In the lab, Si (Fd-3m) shows a smallest direct gap of 3.4 eV (298 K, at Γ). Calculations on Si with DFT (LDA) yield a computed lowest direct band-gap energy E_dir of 2.618 eV.
Calculations on rhombohedral ordered KO3Br0.5Cl0.5 (R3m) with PBE0 (remark: doubtful: it includes the strain energy of another functional's geometry) yield an alloy formation enthalpy from the R3m parent compounds KO3Br and KO3Cl of 6.151 meV atom⁻¹.